Computed values

r2SCAN meta-GGA predicts that the (10-10) surface of CaPt2In (space group P63/mmc) (3.9 Å film) has a work function of 3.4 eV.

r2SCAN+D3(BJ) gives a 2D sheet of Hf2SeTe3 (space group Pm) (2 layers) a work function of 4.9 eV.